- La$_6$SiTe$_5$ in #12: r²SCAN+rVV10 number of electrons in occupied 5d states per La atom 2.1, number of electrons in occupied 4f states per La atom 0.2, occupied La 4f band center relative to the Fermi level -2.11 eV, number of electrons in occupied 3p states per Si atom 3.0, occupied Si 3p band center relative to the Fermi level -1.68 eV, number of electrons in occupied 5s states per Te atom 1.6
- La$_3$MnAl$_3$Ge$_2$ in #189: DFT (r2SCAN) number of electrons in occupied 5d states per La atom 2.3, occupied La 5d band center relative to the Fermi level -2.27 eV, number of electrons in occupied 4f states per La atom 0.2, occupied La 4f band center relative to the Fermi level -1.63 eV, number of electrons in occupied 3d states per Mn atom 5.6, occupied Mn 3d band center relative to the Fermi level -3.00 eV
- SrMgZn$_{10}$ in #47: DFT (r2SCAN) number of electrons in occupied 3d states per Zn atom 10, occupied Zn 3d band center relative to the Fermi level -7.75 eV
- RbAg$_2$SbSe$_4$ in #121: r²SCAN+rVV10 number of electrons in occupied 4p states per Rb atom 6.0, normalized first moment of the occupied Rb 4p projected density of states about the VBM -10.88 eV, number of electrons in occupied 4d states per Ag atom 9.9, normalized first moment of the occupied Ag 4d projected density of states about the VBM -3.80 eV, number of electrons in occupied 5s states per Sb atom 1.5, normalized first moment of the occupied Sb 5s projected density of states about the VBM -11.12 eV
- PbB$_{12}$H$_{12}$ in #159: DFT (r2SCAN) number of electrons in occupied 1s states per H atom 0.9, normalized first moment of the occupied H 1s projected density of states about the VBM -2.59 eV
- CsRb$_2$CrCl$_6$ in #14: r²SCAN+U+rVV10 number of electrons in occupied 3p states per Cl atom 5.6, normalized first moment of the occupied Cl 3p projected density of states about the VBM -1.25 eV
- AgCu$_3$In$_4$Te$_8$ in #1: r²SCAN+rVV10 number of electrons in occupied 4d states per Ag atom 9.9, normalized first moment of the occupied Ag 4d projected density of states about the VBM -4.17 eV, number of electrons in occupied 3d states per Cu atom 9.8, normalized first moment of the occupied Cu 3d projected density of states about the VBM -2.22 eV, number of electrons in occupied 5s states per In atom 1.2, normalized first moment of the occupied In 5s projected density of states about the VBM -6.39 eV
- KLiCeSe$_3$ in #11: r²SCAN+rVV10 number of electrons in occupied 3p states per K atom 6.0, normalized first moment of the occupied K 3p projected density of states about the VBM -12.91 eV, number of electrons in occupied 5d states per Ce atom 2.2, number of electrons in occupied 4f states per Ce atom 1.0, normalized first moment of the occupied Ce 4f projected density of states about the VBM -0.58 eV, number of electrons in occupied 4p states per Se atom 4.7